First-principles data

parallel bilayer of CdI2-type CaBr2 in AbC AbC stacking, site letters run upward through the stack, cations lowercase and anions uppercase / rev-vdW-DF2 with spin-orbit coupling (remark: not checked against measurements) / calculated band gap 4.56 eV
amorphous In-Ga-Zn-O (In:Ga:Zn = 1:4:1), O atom (bonded to 1 In, 2 Ga and 1 Zn at 1.84 to 2.23 Å), defect-free, melt-quenched sample 4 / LAK on r2SCAN geometries (remark: such values missed their lab check; a learned potential made the glass) / ¹⁷O C_Q 2.34 MHz